Simulation summary

orthorhombic Rb₂Co₃S₄ (Ibam), absolute temperature 300 K | DFT-r2SCAN | a-axis lattice thermal conductivity of a single 100 nm grain: 2.0 W m⁻¹ K⁻¹ | b-axis lattice thermal conductivity of a single 100 nm grain: 1.9 W m⁻¹ K⁻¹ | single-grain lattice thermal conductivity κl (c axis, 100 nm grain): 1.1 W m⁻¹ K⁻¹
orthorhombic Ca₃MnN₃ (Cmcm), absolute temperature 300 K | DFT-r2SCAN | a-axis lattice thermal conductivity of a single 100 nm grain: 4.3 W m⁻¹ K⁻¹ | b-axis lattice thermal conductivity of a single 100 nm grain: 4.8 W m⁻¹ K⁻¹ | single-grain lattice thermal conductivity κl (c axis, 100 nm grain): 6.3 W m⁻¹ K⁻¹
Sr4FeRuO8 (Cmmm), at 600 K | r2SCAN+U | a-axis lattice thermal conductivity of a single 100 nm grain: 2.0 W m⁻¹ K⁻¹ | b-axis lattice thermal conductivity of a single 100 nm grain: 1.7 W m⁻¹ K⁻¹ | single-grain lattice thermal conductivity κl (c axis, 100 nm grain): 2.0 W m⁻¹ K⁻¹
Be2Sn2AsP3 (C2), at 600 K | DFT-r2SCAN | a-axis lattice thermal conductivity of a single 100 nm grain: 4.9 W m⁻¹ K⁻¹ | b-axis lattice thermal conductivity of a single 100 nm grain: 5.1 W m⁻¹ K⁻¹ | single-grain lattice thermal conductivity κl (c axis, 100 nm grain): 5.2 W m⁻¹ K⁻¹
monoclinic ZnIn₂Se₂S₂ (C2), absolute temperature 300 K | r2SCAN+rVV10 | a-axis lattice thermal conductivity of a single 100 nm grain: 3.5 W m⁻¹ K⁻¹ | b-axis lattice thermal conductivity of a single 100 nm grain: 3.1 W m⁻¹ K⁻¹ | single-grain lattice thermal conductivity κl (c axis, 100 nm grain): 3.1 W m⁻¹ K⁻¹
orthorhombic La₃BO₃N₂ (Pnma), absolute temperature 600 K | DFT-r2SCAN | a-axis lattice thermal conductivity of a single 100 nm grain: 1.4 W m⁻¹ K⁻¹ | b-axis lattice thermal conductivity of a single 100 nm grain: 1.9 W m⁻¹ K⁻¹ | single-grain lattice thermal conductivity κl (c axis, 100 nm grain): 1.4 W m⁻¹ K⁻¹
Mn2PtSe6 (C2/m), at 300 K | r2SCAN+rVV10 | a-axis lattice thermal conductivity of a single 100 nm grain: 4.5 W m⁻¹ K⁻¹ | b-axis lattice thermal conductivity of a single 100 nm grain: 16 W m⁻¹ K⁻¹ | single-grain lattice thermal conductivity κl (c axis, 100 nm grain): 3.5 W m⁻¹ K⁻¹
Sc3AsTe3 (P21/m), at 600 K | r2SCAN+rVV10 | a-axis lattice thermal conductivity of a single 100 nm grain: 1.1 W m⁻¹ K⁻¹ | b-axis lattice thermal conductivity of a single 100 nm grain: 2.5 W m⁻¹ K⁻¹ | single-grain lattice thermal conductivity κl (c axis, 100 nm grain): 1.2 W m⁻¹ K⁻¹
orthorhombic SrZn₂Ti₂O₇ (Imm2), absolute temperature 600 K | DFT-r2SCAN | a-axis lattice thermal conductivity of a single 100 nm grain: 3.4 W m⁻¹ K⁻¹ | b-axis lattice thermal conductivity of a single 100 nm grain: 2.2 W m⁻¹ K⁻¹ | single-grain lattice thermal conductivity κl (c axis, 100 nm grain): 2.1 W m⁻¹ K⁻¹
triclinic Ni₆O₇ (P1̄), absolute temperature 300 K | r2SCAN+U | a-axis lattice thermal conductivity of a single 100 nm grain: 6.7 W m⁻¹ K⁻¹ | b-axis lattice thermal conductivity of a single 100 nm grain: 6.4 W m⁻¹ K⁻¹ | single-grain lattice thermal conductivity κl (c axis, 100 nm grain): 5.5 W m⁻¹ K⁻¹
orthorhombic Sr₃SiP₄ (Pnma), absolute temperature 600 K | DFT-r2SCAN | a-axis lattice thermal conductivity of a single 100 nm grain: 0.84 W m⁻¹ K⁻¹ | b-axis lattice thermal conductivity of a single 100 nm grain: 1.0 W m⁻¹ K⁻¹ | single-grain lattice thermal conductivity κl (c axis, 100 nm grain): 0.67 W m⁻¹ K⁻¹
orthorhombic Ba₂GeSe₄ (Ama2), absolute temperature 300 K | r2SCAN+rVV10 | a-axis lattice thermal conductivity of a single 100 nm grain: 0.45 W m⁻¹ K⁻¹ | b-axis lattice thermal conductivity of a single 100 nm grain: 0.43 W m⁻¹ K⁻¹ | single-grain lattice thermal conductivity κl (c axis, 100 nm grain): 0.47 W m⁻¹ K⁻¹